## ideal fcc Cu crystal, tension normal to (114) at 0 K, lateral lattice fixed, no shear, smallest cell so no slip is possible, tensile stress positive
RPBE results
stress along the loading direction at 32.25% strain: 18.1 GPa
stress along the loading direction at 33% strain: 18.1 GPa
stress along the loading direction at 36% strain: 18.1 GPa
stress along the loading direction at 39% strain: 17.9 GPa